Simulation summary

compound & space group & case & method & remark & result \\
\hline
an O vacancy near the interface of amorphous HfO2 on amorphous In2O3 & - & 0.7 Å into the amorphous HfO2 from interface 2, total charge +1, reaction: H in the O vacancy → the vacancy + H on a nearby anion & r2SCAN + harmonic transition-state theory & one path at one site in one model; may include a change elsewhere in the stack; only H's modes are counted; no tunnelling; not checked against measurements & forward kinetic isotope effect, kH/kD, at 125 °C 2.0; forward kinetic isotope effect, kH/kD, at 400 °C 1.6 \\
low-density amorphous structure of InGaZnO₄ at 5.24 grams per cubic centimetre & - & Ga atom (neighbours O at 1.84, 1.87, 1.92, 2.07 and 2.09 Å; nearest metal Ga at 3.08 Å; 2.52 Å from the defect) at interstitial H (charge +1; as a hydroxyl; nearest metals Ga at 2.4 Å, Ga at 2.5 Å, Ga at 2.5 Å, Ga at 2.6 Å and Zn at 2.8 Å) & DFT-r2SCAN & not checked against measurements; a learned potential made the glass; without the cell's charged background, about 0.2 eV higher per unit of positive charge; with the core hole its sign may differ & Ga 1s binding energy shift in the initial-state approximation, relative to the Ga mean in the pristine film 0.62 eV; initial-state Ga 1s core-level binding energy shift relative to the same atom in the defect-free structure 0.45 eV \\
wurtzite AlN & - & carbon replacing nitrogen complexed with oxygen replacing nitrogen, most stable geometry for each charge state & DD-r2SCAN & the pair may not be bound; not checked against measurements & charge-state +2 relaxation volume, Fermi level pinned to the valence band edge 4.2 Å3; charge-state +2 relaxation volume, Fermi level pinned to the conduction band edge 18.3 Å3; strain derivative of the defect formation energy, dE_f/dε, for biaxial tension in the (001) plane, q = +2, EF at the VBM 74 meV/%; rate of change of the formation energy with uniaxial-stress tensile strain along [100], q = +2, Fermi energy at the valence band edge, lowest value over orientations 2 meV/%; maximum strain derivative of the defect formation energy over orientations, uniaxial tension along [100], charge state +2, Fermi level at the VBM 66 meV/% \\
quartz (O₂Si) & No. 154 & aluminum replacing silicon complexed with carbon replacing oxygen, charge +1, C1 symmetry, atom: the defect's C, with 1 O, 1 Si and 1 Al as neighbours & DFT-r2SCAN & - & single-atom spring constant k_max along the stiffest direction with all other atoms clamped 59.0 eV/Å²; on-site force constant along the intermediate principal axis (all other atoms fixed) 23.6 eV/Å²; self-force constant along the softest principal axis with the rest of the lattice frozen 11.3 eV/Å² \\
MgO & No. 225 & hydrogen at an interstitial site complexed with hydrogen at an interstitial site, charge -1, spin 1/2, about D2h symmetry, nucleus: Mg with 1 H at 2.04 Å and 6 O at 2.04 to 2.19 Å, 2.04 Å from the atom with the most spin, mean of 4 alike & DFT-HSE06 & this charge is never the stable one; the isotropic part lacks core polarization & smallest-magnitude principal value of the ²⁵Mg hyperfine tensor -1.06 MHz; ²⁵Mg HFC principal component Aii (middle in magnitude) -1.12 MHz; largest-magnitude ²⁵Mg A-tensor eigenvalue -3.62 MHz \\
gas-phase dissociation P(NMe2)⁺ → P + NMe2⁺ & - & - & ωB97M-V//ωB97X-D3(BJ) & not checked against measurements; a ground state's spin is unsure; the ion is taken intact, though it has a lower isomer & 0 K dissociation energy 4.94 eV \\
Be/Ta co-substituted rutile TiO₂ (1 Be and 2 Ta per 16 f.u., each replacing one Ti) & - & lowest-energy configuration found, relaxed to zero stress, space group Cm & DFT-PBEsol & not checked against measurements; the rutile cell is partly reconstructed; the rutile cell can't hold a distortion that may lower it & lowest optical phonon frequency ω(Γ) for the 48-atom cell with no LO-TO correction 60 cm⁻¹; highest optical phonon frequency at q = 0 (48-atom cell, no non-analytical correction) 894 cm⁻¹ \\
crystalline Ru(C₁₁H₁₆N)₂ & - & molecular crystal, space group P21212, 2 formula units per primitive cell, hypothetical packing copied from the Fe analogue & PBE0-D4//rev-vdW-DF2 & the same calculation in rev-vdW-DF2 missed its lab check on differences between like compounds & static sublimation energy without vibrational contributions 110.3 kJ mol⁻¹; enthalpy of sublimation at 298 K, estimated as the static sublimation energy minus 2RT 105.4 kJ mol⁻¹; ΔE_disp (D4 part of the static sublimation energy) 129.4 kJ mol⁻¹ \\
gas-phase reaction Al(C2H5)2Cl → AlH(C2H5)Cl + C2H4 & - & - & optB88-vdW//PBE0-D3(BJ) & the same calculation in ωB97M-V missed its lab check & molar enthalpy of reaction at 298 K 114.4 kJ mol⁻¹ \\
β-phase Si₃N₄(0001) covered by 6.0 OH and 6.0 NH per nm² & - & reaction O-H* + HfCp2Me2 → O-Hf(C5H5)2Me* + CH4 (HfCp2Me2 = bis(cyclopentadienyl)dimethylhafnium), supercell area of 1.50 nm² & rev-vdW-DF2//r2SCAN+rVV10 & not checked against measurements; the slab has a lower form & energy of the adsorbed products relative to the separated reactants -2.44 eV; reaction energy between isolated reactants and isolated products -2.28 eV; gaseous product desorption energy 0.16 eV \\
the gas-phase reaction InMe2(vinyl) → InHMe2 + C2H2 & - & - & r2SCAN-D4//PBE0-D3(BJ) & not checked against measurements & enthalpy of activation at 298 K (one step) 200.1 kJ mol⁻¹ \\
reaction Rh(chd)* + O* → Rh(cyclo[CH2CHCHCHCHCH])* + OH* on Rh(211) & - & chd: 1,3-cyclohexadiene & rev-vdW-DF2 & - & r(C···H) of the scissile bond in the transition structure 1.34 angstrom; H-O bond length in the transition state (forming bond) 1.26 angstrom; transition-state imaginary-mode wavenumber with immobile slab atoms, sign dropped 1417 cm⁻¹; total net Bader charge of the adsorbed species in the TS geometry -0.37 e; zero-point energy contribution to the forward activation barrier -0.09 eV \\
wurtzite-type ZnO with beryllium substituted on 25% of the cation sites & - & stress-free, Zn₃₆Be₁₂O₄₈ SQS supercell, one configuration & DFT-PBEsol & not checked against measurements; functionals disagree widely & kt^2 4.8 % \\
aqueous cleavage of the B-N bond of B(OH)2-NHBH2 (a cluster model of boron nitride) by HF with H3O⁺ & - & associative mechanism, 3 additional explicit waters, preformed etchant complex at 1 mol/L & DLPNO-CCSD(T)/CBS//B3LYP-D4 plus ωB97M-V/SMD solvation & this method missed its lab check & ΔG of the reactant complex vs. separated reactants (25 °C) 21.7 kJ mol⁻¹; free energy of TS1 (B–F formation with H transfer) relative to the isolated reactants at 25 °C 65.3 kJ mol⁻¹; Gibbs energy change from the separated reactants to the first intermediate (adduct) at 25 °C 42.4 kJ mol⁻¹; Gibbs free energy change from the separated reactants to the second intermediate, an adduct, at 25 °C 17.1 kJ mol⁻¹; Gibbs free energy of TS3 (H transfer) relative to the separated reactants at 25 °C 51.6 kJ mol⁻¹; G_rel of the 3rd intermediate (adduct, T = 25 °C, zero at isolated reactants) 29.0 kJ mol⁻¹ \\
RuO₄ on unpassivated RuO₂(110) & - & intact molecule, surface coverage 0.85 nm^-2 & r2SCAN+rVV10 & the slab's magnetism is unchecked; the slab's magnetism is probably much exaggerated & adsorption-induced deformation energy of the surface 0.33 eV; deformation energy of the adsorbate 0.63 eV; adsorbate-slab interaction energy, excluding deformation energies -3.73 eV; adsorption energy contribution from nonlocal vdW correlation -0.44 eV; ZPE change on adsorption 0.00 eV; highest harmonic vibrational frequency of the adsorbate 945 cm⁻¹ \\
gas-phase dissociative electron attachment e⁻ + HiPr-fmd → (CH3)2CHNCHNH⁻ + iPr & - & parent molecule: N,N'-diisopropylformamidine & B2GP-PLYP-D3(BJ)//ωB97X-D3(BJ) & not checked against measurements & thermodynamic threshold energy at 0 K 1.48 eV \\
fluorine loss from adsorbed SiCl₂F₂ (SiCl₂F₂* → SiCl₂F* + F*) on the Si/Ti-terminated C54-TiSi₂(131) slab with bulk axes a < b < c & - & - & RPBE//rev-vdW-DF2 & DFT didn't follow the whole path & forward barrier Ea,fwd, referenced to the adsorbed reactant 0.44 eV; transition-state energy relative to the gas-phase reactant 0.46 eV \\
CH₄ adsorbed on the nitrogen-terminated (101̄1) face of epsilon-phase TaN & - & - & r2SCAN+rVV10//rev-vdW-DF2 & the same calculation in rev-vdW-DF2 missed its lab check & Ead (negative = bound) -0.54 eV \\
Si(110) surface with each topmost Si atom bonded to one H atom & - & etch step (*Si)(*SiH)2SiH + HF(g) + H2O(g) → (*SiH)2SiHF + *SiH + H2O(g) (HF breaking the Si-Si back bond, with H2O as the proton's relay), in-plane cell area of 1.25 nm² & r2SCAN+rVV10 & not checked against measurements & E_coads (both molecules before reaction, negative when bound) -0.71 eV; ΔE_rxn with reactants and products at infinite separation -0.65 eV; energy of the separated products relative to the separated reactants for the best site found -0.70 eV; reaction energy from separated reactants to adsorbed products -0.88 eV; E_des of the gaseous product 0.23 eV \\
hydroxylated monoclinic HfO₂(1̄11) surface with terminal and bridging OH densities of 2.3 and 2.3 nm⁻², respectively & - & reaction O-H* + Hf(OiPr)4 → O-Hf(OiPr)3* + iPrOH (first ligand exchange), surface supercell of 1.31 nm² & r2SCAN+rVV10 & - & ΔZPE‡ (transition state minus adsorbed state) -0.10 eV; ZPE(TS) − ZPE(separated reactants) -0.08 eV; zero-point vibrational energy (ZPVE) correction to the adsorption energy of the reactant before it reacts 0.02 eV; ZPE correction to the reaction energy, separated reactants → separated products 0.03 eV \\
4H-CSi & - & nitrogen replacing carbon complexed with a vacancy on the silicon sublattice, most stable geometry for each charge state & DFT-r2SCAN & its two charges lie on unlike sites or axes; not checked against measurements & (0/-) thermodynamic transition level above the valence band edge 1.09 eV; dε(0/-1)/dP, referenced to the VBM -2 meV/GPa; pressure coefficient of the depth of the (0/-1) charge transition level below the conduction band edge 4 meV/GPa \\
SiCO glass without hydrogen (carbon content 9 at.%, represented by Si₄₂C₁₀O₆₄) & - & reaction Si-C + HF → Si-F + H-C of one molecule with one Si-C bond, at one 1.98 Å bond picked for a low product, with the attacked Si bonded to 3 O and 1 C, and the leaving C to 4 Si at angles of 108°, 108° and 120° to the bond & transition-state theory on r2SCAN+rVV10 & not checked against measurements; the glass is a bond-switching model; may be several orders of magnitude too high; no tunnelling or back reaction & log10(k/s⁻¹) at 25 °C, with the molecule already next to the bond -20.9; common logarithm of the rate per bond in s⁻¹ at sorption equilibrium with 1 bar of gas at 25 °C -20.9 \\
SiF₂ on the bare iridium (111) surface & - & intact molecule, surface coverage 0.98 nm^-2 & rev-vdW-DF2 & - & shortest interfacial Si-Ir bond, adsorbate Si to substrate Ir 2.35 angstrom \\
AlMe3 adsorbed on Si0.5Ge0.5(100), with OH on each dimer's Si and H on its Ge, on alternate sides of the row & - & coverage 0.82 per nm², intact & r2SCAN+rVV10 & one random arrangement of the alloy; at best metastable, as a reacted form is lower in r2SCAN+rVV10 & adsorption-induced deformation energy of the surface 0.14 eV; deformation energy of the adsorbate 0.25 eV; adsorbate-slab interaction energy, excluding deformation energies -1.81 eV; adsorption energy contribution from nonlocal vdW correlation -0.32 eV \\